According to r2SCAN, NaPd(SO4)2 in C2/m has an effective mass of electrons of 2.10 m0.
At the r²SCAN+rVV10 level, K3Sc2TiTe6 in #12 shows an effective mass of electrons of 2.70 m0.
At the r²SCAN+rVV10 level, C14H14N2O4 in #2 shows an effective mass of electrons of 5.40 m0.
According to r2SCAN, Ce6TiSi2S14 in #143 has an effective mass of electrons of 3.50 m0.
At the r²SCAN+rVV10 level, C4H12Cl3N4O2Rh in #2 shows an effective mass of electrons of 11.00 m0.
At the r2SCAN level, NaTaSeS in P63mc shows an effective mass of electrons of 0.54 m0.
According to r²SCAN+rVV10, Bi4Te3S3 in R3m has an effective mass of electrons of 0.37 m0.
At the r²SCAN+rVV10 level, C5H4ClGeNOS in #14 shows an effective mass of electrons of 6.30 m0.